When a vacant oxygen site (VO) in hexagonal La2O3 [#164] (charge -2, spin 1, on the O site with 4 La at a mean 2.39 Å, about C3v symmetry, nucleus: La with 7 O at 2.36 to 2.78 Å, 5.43 Å from the atom with the most spin, mean of 3 alike) is calculated with PBEsol on HSE06 geometries (remark: hardly checked against measurements for such a metal; the orbital term is left out, and may be large; the isotropic part lacks core polarization), the isotropic hyperfine constant a_iso of ¹³⁹La is -6.66 MHz and the anisotropic HF constant b of ¹³⁹La (defined by A∥ = a + 2b) is 1.29 MHz.
We ran DD-PBE0 on HSE06 geometries on a lanthanum atom occupying a hafnium lattice site (LaHf) in monoclinic HfO2 (charge +2, spin 3/2, about C1 symmetry, nucleus: La with 7 O at 2.34 to 2.42 Å, part of the defect, 4.31 Å from the atom with the most spin) (remark: a lower, rearranged state exists; the isotropic part lacks core polarization) and found that its isotropic hyperfine constant a_iso of ¹³⁹La is 67.6 MHz and its anisotropic HF constant b of ¹³⁹La (defined by A∥ = a + 2b) is -10.0 MHz.